## am-In2O3, In atom (bonded to 6 O; 3.77 Å from the defect) at an O vacancy holding one H (charge +1; as H on metal; the missing O was bonded to 4 In; nearest metals In at 2.0 Å, In at 2.5 Å, In at 2.6 Å, In at 3.0 Å and In at 3.7 Å)
HSE06 on r2SCAN geometries results
remark: such values missed their lab check, which had only other elements; a learned potential made the glass
¹¹⁵In NQCC (C_Q): 188 MHz